DFT results

Ti3BO (Cmcm) | r2SCAN | formation energy per atom: -1.5 eV/atom
graphitic ZnO | HSE06 | formation energy per atom: -1.5 eV/atom; vs experiment: ZnO (P63mc): formation enthalpy -348.28 kJ/mol, or -1.8048 eV/atom (298.15 K)
PbZn(BO3)2 (P2/c) | r²SCAN+rVV10 | formation energy per atom: -2.0 eV/atom
Ta8Hg2Zn2C7 (P-3m1) | r2SCAN | formation energy per atom: -0.5 eV/atom
Ag7Ga6Te13 (C2) | r2SCAN | formation energy per atom: -0.3 eV/atom
AlTi2Se4 (Pm) | r²SCAN+rVV10 | formation energy per atom: -1.2 eV/atom
MgCuZn (Imma) | r2SCAN | formation energy per atom: -0.2 eV/atom
CuZr2N3 (P6_3/mmc) | r2SCAN | formation energy per atom: -1.4 eV/atom
BaSrInTaO6 (I-4) | r2SCAN | formation energy per atom: -3.0 eV/atom
Sc23SbTe12S24 (Pmm2) | HSEsol | formation energy per atom: -1.8 eV/atom
Li2Zr3N4 (P-3m1) | r2SCAN | formation energy per atom: -1.6 eV/atom
GaF2 (Pnma) | r2SCAN | formation energy per atom: -2.5 eV/atom
Ba2HoGaSe5 (P-1) | HSE06 | formation energy per atom: -1.9 eV/atom
Ag13Cu4Te3I15 (Pmm2) | r²SCAN+rVV10 | formation energy per atom: -0.2 eV/atom
TiCo3Al2 (P-3m1) | r2SCAN | formation energy per atom: -0.5 eV/atom
Rb2BaAu4 (R-3m) | r2SCAN | formation energy per atom: -0.5 eV/atom
TiCuGe (I4/mmm) | r2SCAN | formation energy per atom: -0.5 eV/atom
Cu15O8 (R-3m) | r²SCAN+U+rVV10 | formation energy per atom: -0.5 eV/atom
ScAl13As14 (R3) | r²SCAN+rVV10 | formation energy per atom: -0.6 eV/atom
Co5Pt7 (Cm) | r2SCAN | formation energy per atom: -0.1 eV/atom
heazlewoodite (Ni3S2) | r2SCAN | formation energy per atom: -0.4 eV/atom; vs experiment: formation enthalpy -216.3 kJ/mol (hexagonal, 298 K)
Cs15AgCa16I16Br32 (Cm) | r²SCAN0 | formation energy per atom: -2.2 eV/atom
Ir6GaSn2B3 (P-62m) | r2SCAN | formation energy per atom: -0.3 eV/atom
Ti2GeSi3 (Pmmn) | r2SCAN | formation energy per atom: -0.5 eV/atom
MgBe3Te4 (P-4m2) | r²SCAN+rVV10 | formation energy per atom: -0.6 eV/atom
Sr3P2H4 (R-3m) | r²SCAN+rVV10 | formation energy per atom: -0.8 eV/atom
Na2Si6O13 (Aea2) | r2SCAN | formation energy per atom: -2.9 eV/atom
CuPt-ordered Ga2SbAs | r2SCAN | formation energy per atom: -0.3 eV/atom
Dy12Ge2Si10O41 (C2/m) | r2SCAN | formation energy per atom: -3.4 eV/atom
Cs2MgGeCl6 (Amm2) | r2SCAN | formation energy per atom: -1.9 eV/atom
Ru2TlP2 (I4/mmm) | r2SCAN | formation energy per atom: -0.4 eV/atom
Ba3CaO4 (Amm2) | r2SCAN | formation energy per atom: -2.8 eV/atom